{"compound": "orthorhombic ZrPt7Ge2", "space_group": "Fmmm, orthorhombic", "system": "Cu_{Pt} (10-fold site), 1 in 21", "method": "vdW-DF2", "remark": "doubtful: it includes the strain energy of another functional's geometry", "ΔE_sub [eV]": 0.54}